Computed values

[r2SCAN meta-GGA] RhHfGe (P31m, No. 157), gallium incorporated on the germanium sublattice (next to 3 Hf and 6 Rh), 1-in-9 replacement: average DOS within approximately ±0.4 eV of the Fermi level = 0.534 states/eV per atom
[mBEEF] AlW3O8 (P-1, No. 2), sulfur incorporated on the oxygen sublattice (site 2 of 8), 1-in-32 replacement (remark: doubtful: it includes the strain energy of another functional's geometry): substitution energy = 4.65 eV
[PBE0] MgZrSi2O7 (C2), neutral Cu interstitial, 33-atom cell: calculated widest gap in the density of states around EF = 3.231 eV, calculated energy separation between the highest filled and lowest empty states = 1.972 eV, net magnetic moment of the simulation cell (spin only) = 1 μ_B, max. atomic spin moment ms = 0.676 μ_B
[BEEF-vdW] SnAu3La3Mg2 (Amm2, No. 38), gallium incorporated on the magnesium sublattice, 1-in-8 replacement (remark: doubtful: it includes the strain energy of another functional's geometry): substitution energy = -0.06 eV
[PET-OMat-S (machine-learned potential)] In4Ag2RhBa (R-3m, No. 166): lowest zone-center optical phonon frequency (negative if imaginary) = 45.55 cm-1
[r²SCAN0] K2LaO6I (Fm-3m), N substituting for O, 16.7% N: calculated widest gap in the density of states around EF = 2.014 eV, calculated energy separation between the highest filled and lowest empty states = 0.000 eV, net magnetic moment of the simulation cell (spin only) = 1 μ_B, max. atomic spin moment ms = 0.646 μ_B
[r²SCAN+SOC] La2Pt3NiSi4 (C222), Ge substituting for Si (site 2 of 3), 1 in 12 (remark: doubtful: it includes the strain energy of another functional's geometry): substitution energy = 0.45 eV
[HSE06+D3] AlSCl (P3m1, No. 156), 2D sheet, 2L: average nearest-neighbour interatomic distance = 2.144 Å, out-of-plane distance between the outermost atoms = 9.513 Å, average interlayer distance d = 6.473 Å
[DFT (PBEsol)] ZnMgO2 (Pmc2_1, No. 26), phosphorus incorporated on the oxygen sublattice (next to 3 Mg and 1 Zn), 1-in-16 replacement: calculated energy separation between the highest filled and lowest empty states = 0.000 eV
[TM] Hf2TiSiC4 (P3m1), V substituting for Ti, 1 in 4 (remark: doubtful): net magnetic moment of the simulation cell (spin only) = 0.193 μ_B, max. atomic spin moment ms = 0.013 μ_B
[DFT (PBEsol)] Ga4Sc3Ge2 (P-62m, No. 189), (10-10) slab, t_film = 11.9 Å: surface energy = 1.08 J/m2
[r2SCAN meta-GGA] AuPdSb2 (P-3m1, No. 164), (10-10) slab, t_film = 11.1 Å: average nearest-neighbour interatomic distance = 2.727 Å, slab thickness d between the centres of the outermost atoms = 9.530 Å, minimum nearest-neighbour distance = 2.697 Å
[optB88-vdW] chalcopyrite ZGP (I-42d, No. 122), lead incorporated on the zinc sublattice, 1-in-8 replacement: calculated energy separation between the highest filled and lowest empty states = 0.000 eV
[AM05] Ga7CuBa2 (Cmm2, No. 35), cadmium incorporated on the gallium sublattice (site 2 of 5), 1-in-21 replacement (remark: doubtful: it includes the strain energy of another functional's geometry): substitution energy = 0.54 eV
[HISS] Zn4Pd2Y (P4_2/mnm, No. 136): average DOS within approximately ±0.4 eV of the Fermi level = 0.288 states/eV per atom
[DFT (PBEsol)] Cd5MgS2Te4 (Cm, No. 8), neutral native magnesium interstitial, 24-atom supercell, elemental reference states: ΔEf = 0.64 eV
[vdW-DF2] Pt3CoMn4 (Pmmm, No. 47): average DOS within approximately ±0.4 eV of the Fermi level = 0.744 states/eV per atom, spin polarization near the Fermi level = 0.88 %, max. atomic spin moment ms = 3.579 μ_B
[r2SCAN meta-GGA] YbCsI3 (Pnma, No. 62), (100) slab, t_film = 8.6 Å: average nearest-neighbour interatomic distance = 3.186 Å, slab thickness d between the centres of the outermost atoms = 7.865 Å, minimum nearest-neighbour distance = 2.978 Å
[rVV10] RbO8 (P4/mmm), neutral O interstitial, 36-atom cell, O-rich (remark: doubtful: a missing or small moment may come from starting with too little spin, or none): ΔEf = 2.07 eV
[r2SCAN meta-GGA] VCoNi3Si7 (Amm2), As substituting for Si (site 3 of 5), 1 in 14: average DOS within approximately ±0.4 eV of the Fermi level = 0.423 states/eV per atom
[HSE12] In2Al2N3Sb (Pm), Si substituting for N (site 3 of 6), 1 in 12: average DOS within approximately ±0.4 eV of the Fermi level = 0.089 states/eV per atom
[HSE06 hybrid DFT] Ag3Ba5 (Fmmm, No. 69), neutral native barium interstitial, simulation box of 32 atoms: average DOS within approximately ±0.4 eV of the Fermi level = 0.829 states/eV per atom
[DFT (PBEsol)] GaInHf4N2 (P-6m2, No. 187), (11-20) slab, t_film = 6.4 Å: surface energy = 2.03 J/m2
[r2SCAN meta-GGA] NiThSi (I4_1md, No. 109), (100) slab, t_film = 8.1 Å: WF = 3.73 eV
[DFT (PBEsol)] HfNbCoSi2 (C2/m): average DOS within approximately ±0.2 eV of the Fermi level = 0.582 states/eV per atom, Voigt–Reuss–Hill shear modulus = 113.3 GPa, Young's modulus E in the Hill approximation = 285.4 GPa, ν_VRH = 0.259, longitudinal acoustic velocity (polycrystalline average) = 6.281 km/s, isotropic aggregate VS = 3.581 km/s
[MACE-MPA-0 (machine-learned potential)] LaMg3Ca2 (P4/mmm, No. 123): incompressibility = 28 GPa
[r2SCAN meta-GGA] GaRuMg, (110) surface slab, roughly 14 Å in thickness, outermost Ga sites occupied by Sn: average DOS within approximately ±0.2 eV of the Fermi level = 0.654 states/eV per atom
[PBEsol+SOC] FeLa2LiO6 (R-3, No. 148), hafnium incorporated on the lanthanum sublattice, 1-in-8 replacement (remark: not the ground state): net magnetic moment of the simulation cell (spin only) = 10.98 μ_B, max. atomic spin moment ms = 2.186 μ_B, max. abs. orbital moment on a single atom = 0.012 μ_B
[HSE06 hybrid DFT] In3RhIr2Mg3 (P-62m, No. 189): calculated Eg = 0.00 eV
[PBEsol+D3] CsClF6 (R-3m, No. 166) (remark: doubtful: it includes the strain energy of another functional's geometry): formation energy = -1.50 eV per atom
[DFT-LDA] Ga3BN3P (P3m1), neutral Ga vacancy (site 1 of 3), 32-atom cell, from the pure elements (remark: doubtful: it includes the strain energy of another functional's geometry): ΔEf = 6.27 eV
[vdW-DF3-opt1] BaSr2BN3 (P4/mmm, No. 123): average volume per atom = 18.7 Å³/atom